DFT results

amorphous InZnO_x (In/Zn = 1/1), O atom (neighbours Zn at 1.99 Å (which has 3 O), In at 2.08 Å (5 O), In at 2.11 Å (5 O), Zn at 2.42 Å (4 O); 2.39 Å from the defect) at an O vacancy (charge 0; the missing O was bonded to 1 In and 3 Zn; nearest metals Zn at 1.5 Å, Zn at 1.7 Å, Zn at 1.7 Å, Zn at 2.7 Å and In at 3.0 Å), 1 eV smearing, energy calibration from the experimental ZnO peak position by r²SCAN with a full core hole (remark: such values missed their lab check; a learned potential made the glass; it may ionize in a larger cell; includes a lasting rearrangement of the glass) -> onset of the O K-edge absorption (where the cross-section reaches 0.25 Mb) 531.10 eV, centroid of the O K-edge absorption (over 528 to 548 eV) 538.23 eV, peak energy of the O K-edge absorption (1st of 2 peaks) 533.4 eV, peak energy of the O K-edge absorption (2nd of 2 peaks) 542.0 eV
orthorhombic nickel monosilicide in Pnma, boron diffusing interstitially, path: the lowest for long-range travel along one line by r2SCAN meta-GGA (remark: a rival form or path lies close; not checked against measurements) -> migration volume (positive if pressure raises the barrier) 4.4 Å³, slope of the migration barrier with tensile biaxial strain in the (001) plane -23 meV/%, slope of the migration barrier with tensile strain under uniaxial stress along [100] -33 meV/%